L10 NiCu by EAM (force field) → mixing energy relative to Ni and Cu in the Fm-3m structure 22.15 meV per atom